DFT results

crystal; symmetry; system; functional; remark; result
As2CaIn2; R-3m; holes; r²SCAN + SOC; The undoped crystal's own electrons and holes change the coefficient by 10 μV/K or more up to 10¹⁸ per cm³ at 600 K and up to 10¹⁹ at 900 K, and the second set's often at heavier doping and lower temperature too. Those values hang on the gap, and on giving electrons and holes the same relaxation time. r2SCAN usually makes a gap too narrow. HSE06 gives these bands a gap of 0.45 eV; "Seebeck coefficient at 300 K (doping 1e+18 per cm³) 309 μV/K; Seebeck coefficient at 300 K (doping 1e+19 per cm³) 136 μV/K; Seebeck coefficient at 300 K (doping 1e+20 per cm³) 40 μV/K"
HfTe5; Cmcm; electrons; HSE06 + SOC; -; "Seebeck coefficient at 300 K (doping 1e+18 per cm³) -151 μV/K; Seebeck coefficient at 300 K (doping 1e+19 per cm³) -239 μV/K; Seebeck coefficient at 300 K (doping 1e+20 per cm³) -140 μV/K; Seebeck coefficient at 300 K (doping 1e+21 per cm³) -55 μV/K"
CaO6PtTe; P312; electrons; r²SCAN + SOC; -; "Seebeck coefficient at 300 K (doping 1e+18 per cm³) -647 μV/K; Seebeck coefficient at 300 K (doping 1e+19 per cm³) -450 μV/K; Seebeck coefficient at 300 K (doping 1e+20 per cm³) -260 μV/K; Seebeck coefficient at 300 K (doping 1e+21 per cm³) -118 μV/K"
AlO4Ta; Pnc2; electrons; r²SCAN + SOC; The electrons are so heavy that they may hop rather than move in bands, which the calculation assumes; "Seebeck coefficient at 300 K (doping 1e+18 per cm³) -775 μV/K; Seebeck coefficient at 300 K (doping 1e+19 per cm³) -577 μV/K; Seebeck coefficient at 300 K (doping 1e+20 per cm³) -379 μV/K; Seebeck coefficient at 300 K (doping 1e+21 per cm³) -183 μV/K"